| Formula | Space group | Case | Method | Remark | Result |
|---|---|---|---|---|---|
| Ti$_3$Pb | Cmcm | - | r2SCAN+rVV10 | - | computed energy gap 0.00 eV |
| Mg$_2$Pd$_3$Zn | P4/mmm | - | PET-OMat-S (machine-learned potential) | - | second-order elastic constant C$_{44}$ 65.50 GPa; Hill-averaged Poisson ratio 0.328; polycrystalline longitudinal elastic wave velocity v$_l$ 4.570 km/s; transverse wave speed c$_T$ in a polycrystalline solid 2.311 km/s; Debye temperature from elastic constants 308.7 K |
| SrGeSe$_3$(001) slab | C2/m | film thickness 18.8 Å | GGA-PBEsol | - | E$_{surf}$ 0.20 J/m^2 |
| HfPt$_9$Zn$_2$ | P4/mmm | neutral interstitial B (B$_\text{i}$), 24-atom supercell, referenced to the pure elements | HSE | doubtful: it includes the strain energy of another functional's geometry | formation energy -0.64 eV |
| Sn6SiO8 | F-43m | V substituting for Si, 1 in 4 | r²SCAN | - | a 10.41 Å; relative change in volume per atom 1.627 % |
| 2H-copper aluminum oxide | - | Cu-site Bi (Bi$_\text{Cu}$), 1/8 substitution | GGA-PBEsol | - | ΔE$_{sub}$ 1.15 eV |
| ordered Sn$_{0.5}$Ge$_{0.25}$Si$_{0.25}$ | Pm | Sn-site Bi (Bi$_\text{Sn}$) (site 4 of 6), 1/12 substitution | r2SCAN+D3(BJ) | - | electronic density of states near the Fermi level (within about 0.4 eV) 0.148 states/eV per atom |
| Mg$_5$Ni(110) slab | P4/mmm | film thickness 8.8 Å | r²SCAN | - | E$_{surf}$ 0.94 J/m^2 |
| HfAuCuIn | F-43m | (110) surface, 9.2 Å film | optB88-vdW | doubtful: it includes the strain energy of another functional's geometry | E$_{surf}$ 1.30 J/m^2 |
| HfTi$_2$C$_2$(11-20) slab | R-3m | film thickness 6.3 Å | SOGGA | - | electronic density of states near the Fermi level (within about 0.2 eV) 0.881 states/eV per atom |
| MgNb$_2$S$_4$(100) slab | Pnnm | film thickness 5.7 Å | HSE | - | E$_{vac}$ − E$_{CBM}$ 3.64 eV |
| W2B3 | Imm2 | - | vdW-DF2 | - | electronic density of states near the Fermi level (within about 0.4 eV) 0.274 states/eV per atom |
| Rb$_2$PdSSe | Cmc2$_1$ | - | r²SCAN | - | a 3.733 Å; length of lattice vector b 12.37 Å; c-axis lattice parameter 12.53 Å |
| Ba3Ta2O7 | I4/mmm | neutral C interstitial, 24-atom cell, from the pure elements | r²SCAN | - | formation energy 2.13 eV |
| Sr$_2$AgCu$_3$As$_4$ | P-4m2 | neutral As monovacancy (V$_\text{As}$) (site 2 of 3), 30-atom host supercell | r2SCAN+D3(BJ) | - | electronic density of states near the Fermi level (within about 0.4 eV) 0.323 states/eV per atom |
| Fe$_4$Pt$_4$Ni(110) slab | I4/mmm | film thickness 11.4 Å | PET-OMat-S (machine-learned potential) | - | E$_{surf}$ 2.20 J/m^2 |
| InGa$_3$BP$_5$(11-20) slab | R3m | film thickness 7.6 Å | HSE | - | computed energy gap 1.73 eV |
| Ti4Mo3Al9 | P4/mmm | neutral Ti vacancy (site 2 of 3), 32-atom cell, from the pure elements | MACE-MPA-0 (machine-learned potential) | - | formation energy 1.65 eV |
| Mg$_3$Cd$_3$Se$_5$Te | P3m1 | Se-site I (I$_\text{Se}$) (site 5 of 5), 1/20 substitution | GGA-PBEsol | - | ΔE$_{sub}$ 1.34 eV |
| Sr$_3$MoO$_6$ | R-3 | neutral O monovacancy (V$_\text{O}$) (site 1 of 2), 40-atom host supercell | TASK | - | total spin moment m$_s$ of the cell 1.994 Bohr magnetons; largest on-site spin moment 0.853 Bohr magnetons |
| rock-salt InAs | Fm-3m | Ni substituting for In, 1 in 16 | r²SCAN | doubtful | ΔE$_{sub}$ 0.44 eV |
| Sc$_3$RuGa$_3$Ge$_2$ | P31m | neutral Ga on the Ge site (Ga$_\text{Ge}$), 54-atom supercell, referenced to the pure elements | r2SCAN+D3(BJ)-ATM | - | formation energy 0.26 eV |
| BaIrCu(100) slab | C2/m | film thickness 5.3 Å | HSE | - | electronic density of states near the Fermi level (within about 0.2 eV) 0.361 states/eV per atom |
| Y$_3$NbO$_7$ | C222$_1$ | - | SCAN | - | hole effective mass m$_h$* harmonically averaged over directions 1.878 m_0 |